DFT results

compound; system; method; remark; result
rearranged form of amorphous Al2O3 with OH, then modified (added HCl: 7.2 per nm²); recoil ejection of HCl from the surface, kick along the outward normal to the group HCl as a whole, which has no covalent bonds to the surface and whose Cl is outermost, 1.11 nm² cell at 0 K; RPBE on r2SCAN geometries; "not checked against measurements; a learned potential made the glass"; single-point removal energy of neutral HCl with no geometry optimization 0.13 eV
initially clean Al(110) surface with Br at a coverage of 2.2 × 10¹⁴ cm⁻²; recoil ejection of AlBr from the surface, 0.90 nm² cell, 0 K, initial velocity along the outward normal given to the whole AlBr unit, which is anchored by 7 Al-Al bonds and whose Al sits 2.31 Å below the top atom; RPBE on r2SCAN geometries; the same calculation in r2SCAN missed its lab check on differences between elements' cohesive energies; single-point removal energy of neutral AlBr with no geometry optimization 1.80 eV
surface formed when 12.5 F atoms per nm² are added to clean Ge(100) with p(2×2) dimer buckling; recoil ejection of GeF from the surface, kick along the outward surface normal applied to GeF as a unit, 2 Ge-Ge and 2 Ge-F surface bonds, Ge 1.73 Å beneath the topmost atom, 1.28 nm² supercell, T = 0 K; PBEsol on r2SCAN geometries; the same calculation in r2SCAN missed its lab check on differences between elements' cohesive energies; single-point removal energy of neutral GeF with no geometry optimization 5.05 eV
initially clean Cu(111) surface with F at a coverage of 4.6 × 10¹⁴ cm⁻²; recoil ejection of Cu from the surface, Cu kicked along the outward surface normal, bonded to the surface by 9 Cu-Cu and 1 Cu-F bonds, 1.45 Å beneath the topmost atom, 0.66 nm² supercell, T = 0 K; PBEsol on r2SCAN geometries; the same calculation in r2SCAN missed its lab check on differences between elements' cohesive energies; energy cost of removing a neutral copper atom with all atomic positions fixed 4.81 eV